First-principles data

Calculations on Y3P2Se in P-3m1 with r2SCAN meta-GGA yield a minimum over directions of the phonon-limited resistivity ρ at 300 K (r2SCAN, with SOC correction if any) of 12.92 uOhm cm.

Calculations on La5Ni6In11 in Cmmm with r2SCAN meta-GGA yield a minimum over directions of the phonon-limited resistivity ρ at 300 K (r2SCAN, with SOC correction if any) of 25.56 uOhm cm.

Calculations on CaCu5-type SrCu5 with r2SCAN meta-GGA yield a minimum over directions of the phonon-limited resistivity ρ at 300 K (r2SCAN, with SOC correction if any) of 6.81 uOhm cm.

Calculations on cubic Ca3InN in No. 221 with r2SCAN meta-GGA yield a minimum over directions of the phonon-limited resistivity ρ at 300 K (r2SCAN, with SOC correction if any) of 27.43 uOhm cm.

Calculations on orthorhombic Ti2Ge3Si in No. 20 with r2SCAN meta-GGA yield a minimum over directions of the phonon-limited resistivity ρ at 300 K (r2SCAN, with SOC correction if any) of 12.84 uOhm cm.

With r2SCAN meta-GGA, we obtain for Ti3GaC in Cmcm (spin-orbit: if heavy) a minimum over directions of the phonon-limited resistivity ρ at 300 K (r2SCAN, with SOC correction if any) of 16.48 uOhm cm, a maximum-to-minimum directional resistivity ratio from r2SCAN with any spin-orbit coupling correction of 4.13, a phonon contribution to the electrical resistivity at 77 K (Ziman formula) of 2.90 uOhm cm, a d ln ρe-ph/dT at T = 300 K (r2SCAN, SOC-corrected where applicable) of 0.408 % per K, a τ_Drude (300 K, r2SCAN, SOC-corrected where applicable) of 11.3 fs and an unscreened plasma frequency (r2SCAN, spin-orbit corrected where applicable) of 3.81 eV.

Calculations on tetragonal Ag8Cd in No. 139 with r2SCAN meta-GGA yield a minimum over directions of the phonon-limited resistivity ρ at 300 K (r2SCAN, with SOC correction if any) of 2.55 uOhm cm.

Calculations on orthorhombic LaPdIn2 in No. 63 with r2SCAN meta-GGA yield a minimum over directions of the phonon-limited resistivity ρ at 300 K (r2SCAN, with SOC correction if any) of 72.53 uOhm cm.

Calculations on trigonal Sc2ZrN3 in No. 164 (spin-orbit: if heavy) with r2SCAN meta-GGA yield a minimum over directions of the phonon-limited resistivity ρ at 300 K (r2SCAN, with SOC correction if any) of 14.93 uOhm cm, a maximum-to-minimum directional resistivity ratio from r2SCAN with any spin-orbit coupling correction of 2.06, a r2SCAN Ziman electron-phonon resistivity at 77 K, SOC-corrected where applicable of 0.88 uOhm cm, a temperature coefficient of resistivity (TCR) due to electron-phonon scattering at 300 K of 0.482 % per K, a τ_Drude (300 K, r2SCAN, SOC-corrected where applicable) of 11.3 fs and an unscreened plasma frequency (r2SCAN, spin-orbit corrected where applicable) of 4.91 eV.

Calculations on Y3AsSe2 in C2/m (spin-orbit: if heavy) with r2SCAN meta-GGA yield a minimum over directions of the phonon-limited resistivity ρ at 300 K (r2SCAN, with SOC correction if any) of 21.95 uOhm cm, a maximum-to-minimum directional resistivity ratio from r2SCAN with any spin-orbit coupling correction of 1.20, a r2SCAN Ziman electron-phonon resistivity at 77 K, SOC-corrected where applicable of 3.98 uOhm cm, a d ln ρe-ph/dT at T = 300 K (r2SCAN, SOC-corrected where applicable) of 0.356 % per K, a τ_Drude (300 K, r2SCAN, SOC-corrected where applicable) of 9.5 fs and an unscreened plasma frequency (r2SCAN, spin-orbit corrected where applicable) of 4.66 eV.

With r2SCAN meta-GGA, we obtain for rhombohedral ZrNbC2 in No. 166 a minimum over directions of the phonon-limited resistivity ρ at 300 K (r2SCAN, with SOC correction if any) of 20.12 uOhm cm.

Calculations on hcp elemental ruthenium with r2SCAN meta-GGA yield a minimum over directions of the phonon-limited resistivity ρ at 300 K (r2SCAN, with SOC correction if any) of 5.43 uOhm cm.

Calculations on orthorhombic Sr2Cu5Al5 in No. 65 (spin-orbit: if heavy) with r2SCAN meta-GGA yield a minimum over directions of the phonon-limited resistivity ρ at 300 K (r2SCAN, with SOC correction if any) of 14.07 uOhm cm, a maximum-to-minimum directional resistivity ratio from r2SCAN with any spin-orbit coupling correction of 1.49, a r2SCAN Ziman electron-phonon resistivity at 77 K, SOC-corrected where applicable of 2.46 uOhm cm, a d ln ρe-ph/dT at T = 300 K (r2SCAN, SOC-corrected where applicable) of 0.372 % per K, a Drude transport lifetime τtr at T = 300 K of 11.72 fs and a r2SCAN plasma frequency of 4.94 eV.

With r2SCAN meta-GGA, we obtain for monoclinic LiTi2S4 in No. 12 a minimum over directions of the phonon-limited resistivity ρ at 300 K (r2SCAN, with SOC correction if any) of 49.98 uOhm cm.

Calculations on cubic AlTi3N4 in No. 221 with r2SCAN meta-GGA yield a minimum over directions of the phonon-limited resistivity ρ at 300 K (r2SCAN, with SOC correction if any) of 21.24 uOhm cm.

With r2SCAN meta-GGA, we obtain for MnP-type MoAs in Pnma a minimum over directions of the phonon-limited resistivity ρ at 300 K (r2SCAN, with SOC correction if any) of 46.23 uOhm cm.

With r2SCAN meta-GGA, we obtain for Cu3Si2 in R-3m a minimum over directions of the phonon-limited resistivity ρ at 300 K (r2SCAN, with SOC correction if any) of 8.66 uOhm cm.

With r2SCAN meta-GGA, we obtain for rock-salt YS in Fm-3m a minimum over directions of the phonon-limited resistivity ρ at 300 K (r2SCAN, with SOC correction if any) of 23.49 uOhm cm and a weight resistivity due to phonon scattering (T = 300 K) of 111.9 μΩ cm g/cm³.

Calculations on monoclinic Sc4Se3S2 in No. 12 with r2SCAN meta-GGA yield a minimum over directions of the phonon-limited resistivity ρ at 300 K (r2SCAN, with SOC correction if any) of 47.10 uOhm cm.

With r2SCAN meta-GGA, we obtain for Sc5O7 in C2/m a minimum over directions of the phonon-limited resistivity ρ at 300 K (r2SCAN, with SOC correction if any) of 27.27 uOhm cm.

With r2SCAN meta-GGA, we obtain for orthorhombic TmPdGa in No. 62 a minimum over directions of the phonon-limited resistivity ρ at 300 K (r2SCAN, with SOC correction if any) of 28.64 uOhm cm.

Calculations on hexagonal BaZn3Al2 in No. 191 (spin-orbit: if heavy) with r2SCAN meta-GGA yield a minimum over directions of the phonon-limited resistivity ρ at 300 K (r2SCAN, with SOC correction if any) of 17.46 uOhm cm, a maximum-to-minimum directional resistivity ratio from r2SCAN with any spin-orbit coupling correction of 1.46, a r2SCAN Ziman electron-phonon resistivity at 77 K, SOC-corrected where applicable of 4.11 uOhm cm, a d ln ρe-ph/dT at T = 300 K (r2SCAN, SOC-corrected where applicable) of 0.354 % per K, a τ_Drude (300 K, r2SCAN, SOC-corrected where applicable) of 9.3 fs and a r2SCAN plasma frequency of 4.88 eV.

With r2SCAN meta-GGA, we obtain for V2C in P-3m1 a minimum over directions of the phonon-limited resistivity ρ at 300 K (r2SCAN, with SOC correction if any) of 21.37 uOhm cm.

With r2SCAN meta-GGA, we obtain for tetragonal CaZr4N5 in No. 87 a minimum over directions of the phonon-limited resistivity ρ at 300 K (r2SCAN, with SOC correction if any) of 18.76 uOhm cm.

With r2SCAN meta-GGA, we obtain for YNiIn in P-62m a minimum over directions of the phonon-limited resistivity ρ at 300 K (r2SCAN, with SOC correction if any) of 27.75 uOhm cm.

Calculations on fcc metallic rhodium with r2SCAN meta-GGA yield a minimum over directions of the phonon-limited resistivity ρ at 300 K (r2SCAN, with SOC correction if any) of 4.58 uOhm cm.

With r2SCAN meta-GGA, we obtain for tetragonal CaNiBN in No. 129 a minimum over directions of the phonon-limited resistivity ρ at 300 K (r2SCAN, with SOC correction if any) of 32.76 uOhm cm.

Calculations on orthorhombic Tm5Al2O2 in No. 74 with r2SCAN meta-GGA yield a minimum over directions of the phonon-limited resistivity ρ at 300 K (r2SCAN, with SOC correction if any) of 70.89 uOhm cm.

With r2SCAN meta-GGA, we obtain for Y2NiZnSi2 in Pmm2 a minimum over directions of the phonon-limited resistivity ρ at 300 K (r2SCAN, with SOC correction if any) of 23.41 uOhm cm.

With r2SCAN meta-GGA, we obtain for hexagonal Zr5Ge3 in No. 193 a minimum over directions of the phonon-limited resistivity ρ at 300 K (r2SCAN, with SOC correction if any) of 26.53 uOhm cm.

With r2SCAN meta-GGA, we obtain for tetragonal SrMg2Ag4 in No. 139 a minimum over directions of the phonon-limited resistivity ρ at 300 K (r2SCAN, with SOC correction if any) of 10.83 uOhm cm.

Calculations on tetragonal YCu2Ge2 in No. 139 with r2SCAN meta-GGA yield a minimum over directions of the phonon-limited resistivity ρ at 300 K (r2SCAN, with SOC correction if any) of 13.48 uOhm cm and a weight resistivity due to phonon scattering (T = 300 K) of 102.4 μΩ cm g/cm³.